Simulation summary

formula, system, method, remark, result
"adsorption system of GaCl3 on hydroxylated HfO2(-111) (monoclinic phase), 2.3 terminal and 2.3 bridging OH nm^-2", "molecular adsorption, coverage 0.76 nm⁻²", r2SCAN+rVV10, "not checked against measurements; counts from the monomer, though the vapour can be largely dimers", E_ads (negative for stable adsorption) -2.71 eV
atomic Cl adsorbed on a free monolayer of h-BN, coverage 0.74 per nm², RPBE-D3//r2SCAN+rVV10, not checked against measurements, E_ads (negative for stable adsorption) -0.62 eV; ΔE_ads relative to ½ Cl2(g) 0.68 eV
CH3C(CH2)CH3* on Ru(10-11), -, rev-vdW-DF2, this method missed its lab check, "adsorption energy (negative values indicate binding) -1.59 eV; formation energy (reference species: CH4(g), H2(g)) 1.71 eV"
Si3H8 adsorbed on Si-terminated MnP-type RhSi(011) (axes b < a < c), -, rev-vdW-DF2, "this method missed its lab check; some starts fell apart, so it may be short-lived", "adsorption energy (negative values indicate binding) -1.11 eV; formation energy (reference species: SiH4(g), H2(g)) -0.95 eV"
Me2O adsorbed on α-cristobalite SiO2(101) with 4.9 single silanols per nm², "coverage 0.61 per nm², intact", RPBE-D3//r2SCAN+rVV10, the same calculation in r2SCAN+rVV10 missed its lab check, E_ads (negative for stable adsorption) -0.56 eV
MoCl4 adsorbed on Si-terminated Mo3Si(110), -, RPBE//rev-vdW-DF2, the same calculation in rev-vdW-DF2 missed its lab check, "adsorption energy (negative values indicate binding) -1.45 eV; ΔEf (vs. Mo(s), HCl(g), H2(g)) -2.14 eV"
hexafluoroacetylacetone (enol) adsorbed on bare α-Al2O3(0001), "molecular adsorption, coverage 0.73 nm⁻²", RPBE-D3//r2SCAN+rVV10, "not checked against measurements; at best metastable, as a reacted form is lower in r2SCAN+rVV10; a bond of the surface opens", E_ads (negative for stable adsorption) -1.01 eV
SiBr4/Si(100)-(2×1)-Cl (one Cl bonded to each dimer atom), "molecular adsorption, coverage 0.85 nm⁻²", HSE06-D3//r2SCAN+rVV10, not checked against measurements, E_ads (negative for stable adsorption) -0.46 eV
"BCl3 adsorbed on GaN(0001), with NH2 on three in four of the top Ga atoms and NH3 on the rest", "coverage 0.95 per nm², intact", ωB97M-V//r2SCAN+rVV10, not checked against measurements; the slab has an unscreened polarization field, E_ads (negative for stable adsorption) -0.98 eV
HBr adsorbed on β-Si3N4(0001) with 6.0 NH2 and 6.0 NH per nm², "coverage 0.67 per nm², intact", r2SCAN+rVV10, "not checked against measurements; at best metastable, as a reacted form is lower in r2SCAN+rVV10", E_ads (negative for stable adsorption) -0.19 eV
Ir(MeCp)(cod) adsorbed on Ir(211) precovered with 7.7 O per nm², "1.82 nm² cell, cod: 1,5-cyclooctadiene", RPBE//rev-vdW-DF2, the same calculation in rev-vdW-DF2 missed its lab check on clean surfaces; an adsorbed state may be short-lived, adsorption energy (negative values indicate binding) -0.41 eV
NH3 adsorbed on Mo(111), -, rev-vdW-DF2, this method missed its lab check, adsorption energy (negative values indicate binding) -1.09 eV
"W(NtBu)2(NMe2)2 adsorbed on hydroxylated bixbyite Y2O3(111), with 3.1 bridging OH per nm²", "molecular adsorption, coverage 0.52 nm⁻²", r2SCAN+rVV10, not checked against measurements; a bond of the surface opens, E_ads (negative for stable adsorption) -2.13 eV
CO on the Si-terminated (111) surface of NiSi2, -, optB88-vdW//rev-vdW-DF2, the same calculation in rev-vdW-DF2 missed its lab check, "adsorption energy (negative values indicate binding) -0.27 eV; E_form (ref. CH4(g), H2O(g), H2(g)) 2.37 eV"
NH3 adsorbed on bare 4H-SiC(11-20), "molecular adsorption, coverage 0.93 nm⁻²", rev-vdW-DF2//r2SCAN+rVV10, the same calculation in r2SCAN+rVV10 missed its lab check, E_ads (negative for stable adsorption) -2.21 eV
CH3C(CH3)O* on Co(0001), -, rev-vdW-DF2, this method missed its lab check, "adsorption energy (negative values indicate binding) -0.92 eV; E_form (ref. CH4(g), H2O(g), H2(g)) 1.95 eV"
methyl alcohol adsorbed on a bare (110)-oriented RuO2 substrate, "molecular adsorption, coverage 0.85 nm⁻²", vdW-DF2, the same calculation in r2SCAN+rVV10 missed its lab check, E_ads (negative for stable adsorption) -1.36 eV
MoO2Cl2 on an initially clean (100) surface of TiN, "molecular adsorption, coverage 0.86 nm⁻²", RPA@PBEsol//r2SCAN+rVV10, not checked against measurements, E_ads (negative for stable adsorption) -4.35 eV
Ni(CO)4 adsorbed on Ni-terminated δ-Ni2Si(100) (axes b < a < c), -, optB88-vdW//rev-vdW-DF2, "the same calculation in rev-vdW-DF2 missed its lab check; some starts fell apart, so it may be short-lived", "adsorption energy (negative values indicate binding) -2.09 eV; formation energy relative to Ni(s), CH4(g), H2O(g) and H2(g) 5.68 eV"
CO on an otherwise clean Ni(111) surface, "molecular adsorption, coverage 1.20 nm⁻²", rev-vdW-DF2, the same calculation in r2SCAN+rVV10 missed its lab check, E_ads (negative for stable adsorption) -2.01 eV
CH4 on the Si-terminated (111) surface of CoSi2, -, r2SCAN+rVV10//rev-vdW-DF2, the same calculation in rev-vdW-DF2 missed its lab check, adsorption energy (negative values indicate binding) -0.12 eV
CH3C(CH3)NH adsorbate on the Si termination of hexagonal MoSi2(10-11), -, rev-vdW-DF2, this method missed its lab check, "adsorption energy (negative values indicate binding) -1.94 eV; E_form (ref. CH4(g), NH3(g), H2(g)) 1.19 eV"
Al(Me-amd)Cl2 adsorbed on Al-terminated θ-CuAl2(001), "Me-amd: N,N'-dimethylacetamidinate", optB88-vdW//rev-vdW-DF2, the same calculation in rev-vdW-DF2 missed its lab check, "adsorption energy (negative values indicate binding) -2.03 eV; formation energy referenced to solid Al and gas-phase CH4, NH3, HCl and H2 -1.44 eV"
"HCl on C(111):H (diamond, one H per topmost C)", "molecular adsorption, coverage 1.14 nm⁻²", r2SCAN+rVV10, not checked against measurements, E_ads (negative for stable adsorption) -0.14 eV
AlF3 adsorbed on W(110), -, rev-vdW-DF2, this method missed its lab check, "adsorption energy (negative values indicate binding) -1.97 eV; ΔEf (vs. Al(s), HF(g), H2(g)) -5.69 eV"
TiCl3 adsorbed on Si-terminated C54-TiSi2(111), -, RPBE//rev-vdW-DF2, the same calculation in rev-vdW-DF2 missed its lab check, "adsorption energy (negative values indicate binding) -0.89 eV; ΔEf (vs. Ti(s), HCl(g), H2(g)) -3.72 eV"
SiCl3N(C(CH3)(NCH3))(CH3) adsorbed on Si-terminated IrSi(011) (axes b < a < c), -, optB88-vdW//rev-vdW-DF2, "the same calculation in rev-vdW-DF2 missed its lab check; a lower, chelated state may have been missed", "adsorption energy (negative values indicate binding) -1.51 eV; E_form relative to CH4, NH3, SiH4, HCl and H2 gases -0.20 eV"
"RuCp2 adsorbed on Ge(100)-(2×1), with one OH and one H on each dimer, and every OH on the same side of the row", "molecular adsorption, coverage 0.78 nm⁻²", r2SCAN+rVV10, not checked against measurements, E_ads (negative for stable adsorption) -0.70 eV
VCp2 adsorbed on bare Cu(111), "molecular adsorption, coverage 1.14 nm⁻²", rev-vdW-DF2, the same calculation in r2SCAN+rVV10 missed its lab check, E_ads (negative for stable adsorption) -0.61 eV
H2* on Ni/Si-terminated NiSi(111) with Si* preadsorbed at 2.6 nm⁻², in-plane cell area 1.16 nm², RPBE//rev-vdW-DF2, the same calculation in rev-vdW-DF2 missed its lab check on clean surfaces, adsorption energy (negative values indicate binding) 0.02 eV; change in E_ads with respect to the pristine surface (positive = less strongly bound) 0.00 eV
SiF4 adsorbed on single-layer MoS2 without a substrate, "molecular adsorption, coverage 0.72 nm⁻²", RPBE-D3//r2SCAN+rVV10, not checked against measurements, E_ads (negative for stable adsorption) -0.23 eV
Zr(NEtMe)4 adsorbed on bare Cu2O(111), "molecular adsorption, coverage 0.81 nm⁻²", RPBE-D3//r2SCAN+rVV10, "not checked against measurements; the surface is metastable, as it has a lower form", E_ads (negative for stable adsorption) -3.42 eV